Within PET-OMat-S (machine-learned potential), La2CdCuSi2 [P-6m2, No. 187] is found to have a lowest zone-center optical phonon frequency (negative if imaginary) of 62.10 1/cm.
Within GGA-PBEsol, Cu2AgZn [P4/mmm, No. 123] is found to have a lowest zone-center optical phonon frequency (negative if imaginary) of 127.4 1/cm.
Within MACE-MPA-0 (machine-learned potential), In2AlGaO4 [C2] is found to have a lowest zone-center optical phonon frequency (negative if imaginary) of 42.31 1/cm.
Within GGA-PBEsol, Nb2B [R-3m, No. 166] (with the lattice vectors of Zr2B) is found to have a lowest zone-center optical phonon frequency (negative if imaginary) of -85.44 1/cm.
MgHgBeS3 [Imm2, No. 44] was studied in r²SCAN, where its lowest zone-center optical phonon frequency (negative if imaginary) equals 34.77 1/cm, its orientationally averaged electronic relative permittivity εr,∞ equals 5.432 and its n_avg (long-wavelength limit, mean over directions) equals 2.331.
Within rVV10, AgAuN4Te2 [P-1, No. 2] (under uniaxial strain of +1.5% in the [010] direction, other dimensions fixed) is found to have a lowest zone-center optical phonon frequency (negative if imaginary) of 38.77 1/cm.
HfPdCu4 [F-43m, No. 216] was studied in PET-OMat-S (machine-learned potential), where its lowest zone-center optical phonon frequency (negative if imaginary) equals 101.7 1/cm.
Cu3Sc3SiSe8 [P-4, No. 81] was studied in PET-OMAD-S (machine-learned potential), where its lowest zone-center optical phonon frequency (negative if imaginary) equals 39.42 1/cm.
PbSn5S6 [C2/m, No. 12] was studied in MACE-MPA-0 (machine-learned potential), where its lowest zone-center optical phonon frequency (negative if imaginary) equals -58.42 1/cm.
Within PET-OMat-S (machine-learned potential), CaPb2MoO6 [C2/m, No. 12] is found to have a lowest zone-center optical phonon frequency (negative if imaginary) of 14.55 1/cm.
In2AlNSb2 [P3m1, No. 156] was studied in r²SCAN, where its lowest zone-center optical phonon frequency (negative if imaginary) equals 30.28 1/cm.
Ti2Ni [I4/mmm, No. 139] ((001)-plane biaxial strain: +1.2%) was studied in GGA-PBEsol, where its lowest zone-center optical phonon frequency (negative if imaginary) equals 175.7 1/cm.
MgHfAu2Si2 [P-6m2, No. 187] was studied in GGA-PBEsol, where its lowest zone-center optical phonon frequency (negative if imaginary) equals 82.08 1/cm.
Within SevenNet-l3i5 (machine-learned potential), VNi [Cmmm] is found to have a lowest zone-center optical phonon frequency (negative if imaginary) of 14.26 1/cm.
Within GGA-PBEsol, fluorite-type PtSn2 [Fm-3m, No. 225] ((110)-plane biaxial strain: -1.2%) is found to have a lowest zone-center optical phonon frequency (negative if imaginary) of 127.4 1/cm.
Within PET-MAD-S 1.6 (machine-learned potential), V5Zn [Cmmm, No. 65] (with the lattice vectors of V5Au) is found to have a lowest zone-center optical phonon frequency (negative if imaginary) of 105.0 1/cm.
TlGa4AlP6 [P3m1, No. 156] was studied in GGA-PBEsol, where its lowest zone-center optical phonon frequency (negative if imaginary) equals 32.95 1/cm.
YLa [P-3m1, No. 164] was studied in PET-OMAD-S (machine-learned potential), where its lowest zone-center optical phonon frequency (negative if imaginary) equals -27.39 1/cm.
Within GGA-PBEsol, LiNa2BiBr6 [R3, No. 146] is found to have a lowest zone-center optical phonon frequency (negative if imaginary) of 44.75 1/cm, an orientationally averaged electronic relative permittivity εr,∞ of 3.522, a n_avg (long-wavelength limit, mean over directions) of 1.877 and an optical birefringence (extraordinary minus ordinary) of -0.168.
BaIrNiCu [R3m, No. 160] ((0001)-plane biaxial strain: +0.8%) was studied in PET-OMat-S (machine-learned potential), where its lowest zone-center optical phonon frequency (negative if imaginary) equals 48.40 1/cm.
KHTe [P21/m, No. 11] was studied in vdW-DF3-opt2, where its lowest zone-center optical phonon frequency (negative if imaginary) equals 25.10 1/cm.
Within GGA-PBEsol, Zr2Pt2GaSb [I-42d] (+2.4% uniaxial strain along [110]) is found to have a lowest zone-center optical phonon frequency (negative if imaginary) of 94.51 1/cm.
ZrCuSiAs-type LaZnAsO was studied in optB88-vdW+U, where its lowest zone-center optical phonon frequency (negative if imaginary) equals 70.68 1/cm.
Within GGA-PBEsol, NbAs [I41md] (-2% biaxial strain in the (110) plane) is found to have a lowest zone-center optical phonon frequency (negative if imaginary) of 152.2 1/cm.